Simulation summary

- BaCdOSe [P6₃mc]: r2SCAN+rVV10 band gap pressure coefficient 48.7 meV/GPa, calculated band-gap deformation potential dE_g/d ln V -2.55 eV, calculated dE_g^dir/d ln V -2.55 eV, bulk modulus 52.3 GPa